DFT results

a-SiO$_{2}$ with 4.1 surface OH sites per nm², band of the antisymmetric Si-O stretch of O bonded to C and Si (mixed with the skeletal bend at Si bonded to C and three O; one mode per cell) at the reacting site after the step O-H* + SiPh(OMe)3 → O-SiPh(OMe)2* + MeOH, 1.5 nm² cell by GGA-PBEsol (remark: one small patch, and a learned potential made the glass; the product may have lower forms) -> average interatomic distance in the bonds that stretch 1.642 angstrom
amorphous oxide of In and Ga in the atomic ratio 3:1, O atom (neighbours Ga at 1.90 Å (which has 4 O), In at 2.24 Å (5 O), In at 2.24 Å (6 O), In at 2.30 Å (6 O)), defect-free, quenched sample 2, 1 eV broadening, energy scale calibrated to ZnO's measured peak by LAK with a full core hole on r2SCAN geometries (remark: such values missed their lab check; a learned potential made the glass) -> rising-edge energy at 0.25 Mb in the O K-edge absorption spectrum 532.19 eV, center of mass of the O K-edge XAS spectrum between 528 and 548 eV 538.14 eV, O K-edge XANES peak energy (peak 1 of 2) 534.2 eV, O K-edge absorption peak energy (2nd of 2 peaks) 539.0 eV
beta-Si$_{3}$N$_{4}$, boron dopant on a silicon site, charge -1 by HSE06 -> nearest-neighbor B–N distance 1.60 angstrom, k$_{stretch}$(B–N) for the nearest N 4.9 eV/Å², 2nd shortest B-N interatomic distance around B 1.62 angstrom, B–N stretching force constant for the 2nd nearest N atom 4.4 eV/Å², interatomic distance r(B–N) to the 3rd through 4th closest N atoms 1.62 angstrom, B–N stretching force constant for the 3rd to 4th nearest N atoms 3.8 eV/Å²
aqueous-phase Si–H hydrolysis by H2O in the Si(SiH$_{3}$)$_{3}$-H cluster model of Si, 3 further explicit waters, in pure water, associative path by PBE0-D3(BJ)/SMD//B3LYP-D4 (remark: this method missed its lab check) -> reactant-complex free energy at 25 °C, referenced to the free reactants 21.8 kJ/mol, G$_{rel}$ of the intermediate (adduct, 25 °C, separated reactants as reference) 119.0 kJ/mol, Gibbs energy ΔG of the second TS (silicon–hydrogen bond cleavage and 2 hydrogen transfers) relative to the separate reactants at 25 °C 131.3 kJ/mol, ΔG of the product complex vs. separated reactants (25 °C) -14.8 kJ/mol
lutetium-doped wurtzite AlN (25% of cation sites), stress-free, one quasi-random Al36Lu12N48 cell, single domain by GGA-PBEsol (remark: not checked against measurements) -> piezoelectric coefficient e$_{33}$ 2.09 C/m2, piezoelectric coefficient e$_{31}$ -0.73 C/m2, piezoelectric coefficient e$_{15}$ -0.32 C/m2, piezoelectric stress constant e$_{31}$,f of a clamped thin film -1.81 C/m2
the reaction Si2H6* + I* → SiH3SiH2* + HI* on Si-terminated TiSi(210) (axes b < c < a) by r2SCAN+rVV10//rev-vdW-DF2 (remark: the same calculation in rev-vdW-DF2 missed its lab check; an adsorbate has partly split; the barrier may be far too high, as the path may not begin at the reactant's lowest pose; only an estimate, as no saddle converged) -> activation energy relative to the separately adsorbed reactants 2.19 eV
amorphous In-Ga-Zn oxide (In:Ga:Zn = 4:1:1), In atom (bonded to 5 O and 1 H; to 6 O without the defect; 2.19 Å from the defect) at an O vacancy holding two H (charge +2; as one H on metal and a hydroxyl; the missing O was bonded to 3 In and 1 Ga; nearest metals In at 2.2 Å, In at 2.2 Å, In at 2.3 Å, Ga at 2.4 Å and In at 3.1 Å) by LAK on r2SCAN geometries (remark: such values missed their lab check, which had only other elements; a learned potential made the glass; the sign means little, as η is near 1) -> ¹¹⁵In NQCC (C_Q) -134 MHz
hexagonal Nb1 Si2 (P6$_{2}$22, no. 180) by r²SCAN (remark: not checked against measurements) -> bulk ballistic G/A along [0001] (T = 300 K) 0.338 ×10¹⁵ S/m²
neutral C atom interacting with a neutral Mn atom in vacuum, lowest electronic state found, the interaction energy over the bare nuclei's repulsion by scalar-relativistic r2SCAN (remark: not checked against measurements) -> screening function χ at an internuclear separation of 0.35 Å 0.143, screening function χ at an internuclear separation of 0.4 Å 0.117, screening function χ at an internuclear separation of 0.45 Å 0.0967, screening function χ at an internuclear separation of 0.5 Å 0.0789, screening function χ at an internuclear separation of 0.6 Å 0.0507, screening function χ at an internuclear separation of 0.7 Å 0.0319
gas-phase reaction HN(CH3)2 + cyclo[NHSiH2NHSiH2] → CH3N(CH3)SiH2NHSiH2NH2, second reactant: a molecular model of a silazane ring of two Si; surface modeled: silicon nitride by PBE0-D3(BJ)//ωB97X-D3(BJ) (remark: not checked against measurements; a structure keeps a stray imaginary mode) -> H(TS) − H(separated reactants) at 298 K on the singlet (S = 0) surface 23.7 kJ/mol
gas-phase reaction ZrF3(OH) → ZrF2(OH) + F by a collision-limit estimate on r2SCAN-D4//PBE0-D3(BJ) (remark: not checked against measurements) -> upper-limit estimate of log10(k$_{∞}$ / s⁻¹) at T = 200 °C -54.3, upper-limit estimate of log10(k$_{∞}$ / s⁻¹) at T = 300 °C -41.9, upper-limit estimate of log10(k$_{∞}$ / s⁻¹) at T = 400 °C -33.1
Si (Fd-3m) with Ge on 0.463% of the Si sites (2.3×10²⁰ cm⁻³), periodic array of neutral dopants, at the undoped r2SCAN lattice, site symmetry -43m by r²SCAN (remark: not checked against measurements; the relaxation didn't fully converge) -> average bond length around Ge 2.393 angstrom, displacement of the Ge atom from its ideal lattice site 0.00 angstrom, average bond length of the replaced host atom before doping 2.357 angstrom
one Al atom filling a single Ti vacancy 4.7 Å beneath the Si-terminated (111) facet of TiSi$_{2}$ (C54), axes a < b < c by RPBE on rescaled rev-vdW-DF2 geometries (remark: the same calculation in rev-vdW-DF2 missed its lab check on pure metals; the clean surface is partly reconstructed) -> formation energy of substitutional Al on the Ti site (referenced to the elemental solids) 2.85 eV
dissociative electron attachment to gas-phase CHF=CF giving H⁻ + C$_{2}$F$_{2}$, parent molecule: 1,2-difluorovinyl radical by ωB97M-V//ωB97X-D3(BJ) (remark: not checked against measurements) -> E$_{th}$ (thermochemical, 0 K) 1.91 eV
clean Ru(0001), ordered monolayer of the thiol C12H10S (R-SH → RS* + ½ H2, R = biphenyl-4-yl) by BEEF-vdW on rev-vdW-DF2 geometries (remark: not checked against measurements; a small difference, which magnifies errors) -> grafting energy per additional molecule between grafting densities of 3.17 and 3.97 nm⁻² (negative = favourable) -2.9 eV, grafting energy per additional molecule between grafting densities of 3.97 and 4.54 nm⁻² (negative = favourable) -0.4 eV
bixbyite In2O3 (Ia-3), N on O's site next to Si on In's site, charge +1, spin 1/2, on the In site with 6 O at a mean 2.19 Å, about C1 symmetry, nucleus: In with 1 N at 2.08 Å and 5 O at 2.16 to 2.48 Å, 2.08 Å from the atom with the most spin by PBEsol on HSE06 geometries (remark: this charge is never the stable one; the isotropic part lacks core polarization) -> Fermi contact hyperfine parameter a of ¹¹⁵In -263 MHz, b(¹¹⁵In) (A∥ = a + 2b) -1.73 MHz
clean W(110), C atom (bonded to 3 H and C; one of 3 alike) of intact adsorbed (2,4-dimethylpentadienyl)(ethylcyclopentadienyl)ruthenium, coverage 0.88 per nm² by RPBE ΔSCF on r2SCAN+rVV10 geometries (remark: not checked against measurements; partly dissociated, with a bond stretched by over 18%) -> core-level C 1s binding-energy shift (relative to C bonded to 3 H and C in gaseous Ru(EtCp)(dmpd), 1.50 Å from its heavy neighbour, after adding the adsorbate-free surface's work function) -0.48 eV
9-cation-layer free-standing (110) slab of NaCl-type MgO (Fm-3m), bare by r2SCAN+rVV10 (remark: not checked against measurements) -> surface stress component parallel to the 2.96 Å lattice vector (positive = tensile) -4.75 N/m, surface stress perpendicular to the 2.96 Å cell edge (tensile positive) 6.95 N/m, abs. shear surface stress (along the 2.96 Å cell axis) 0.00 N/m
gaseous Hf(OMe)3(SMe), name: (methanethiolato)trimethoxohafnium by r2SCAN-D4//ωB97X-D3(BJ) (remark: not checked against measurements; the ion is at best metastable; a dipole-bound anion wouldn't show in this basis) -> adiabatic EA -0.26 eV
cubic Ag (Fm$\bar{3}$m, no. 225) by r²SCAN (remark: not checked against measurements) -> bulk ballistic G/A along [1$\bar{2}$1] (T = 300 K) 0.868 ×10¹⁵ S/m²
trigonal Al2 Ge2 Sr1 (P$\bar{3}$m1, no. 164), r2SCAN structure by HSE06 + Boltzmann transport with a constant relaxation time (remark: the same calculation in r2SCAN missed its lab check on Hall coefficients for a constant mean free path; its Fermi surface is small, so slight doping could change this greatly; it has a gap, or nearly one, in some functional, so may be no metal; it may really have a gap in this method; the mean Hall coefficient's sign depends on the scattering that is assumed; so anisotropic that a polycrystal's value can lie far from the mean) -> ordinary low-field Hall coefficient R$_{H}$ for B ∥ a at 295 K (negative for electrons) 240 ×10⁻¹⁰ m³/C, low-field ordinary Hall coeff. (295 K, B ∥ c, n-type negative) 386 ×10⁻¹⁰ m³/C, ordinary Hall effect (OHE) coefficient averaged over orientations at 295 K (weak field, negative for electrons) 288 ×10⁻¹⁰ m³/C
bond scission in a free SnH$_{2}$(CF$_{3}$) molecule to form SnH$_{2}$ and CF$_{3}$ by CCSD(T)//ωB97X-D3(BJ) (remark: not checked against measurements) -> energy required to break the bond at T = 0 K 1.65 eV
amorphous oxide of In and Zn in the atomic ratio 1:3, O atom (bonded to 1 In and 3 Zn at 1.99 to 2.19 Å), defect-free, quenched sample 4 by r²SCAN (remark: such values missed their lab check; a learned potential made the glass) -> ¹⁷O quadrupolar coupling constant C_Q 4.27 MHz, asymmetry parameter η of the electric field gradient tensor 0.58
zincblende CdS, tantalum interstitial by r²SCAN -> d$_{min}$(Ta–S), q = +5 2.28 angstrom, d$_{min}$(Ta–S), q = +4 2.35 angstrom, d$_{min}$(Ta–S), q = +2 2.33 angstrom, d$_{min}$(Ta–S), q = +1 2.43 angstrom